First-principles data

DFT-HSE06 gives O vacancy with 2 added H atoms near the amorphous Al₂O₃/amorphous InGaZnO₄ interface (d_int = 2.5 Å (in a-InGaZnO₄, from interface #2)) (remark: one site in one model; includes a wider rearrangement of the stack; not checked against measurements) a binding energy, positive = bound, referenced to 2 separate H interstitial atoms 4.7 Å into the amorphous InGaZnO₄, at EF = EC(a-InGaZnO₄) of -0.85 eV.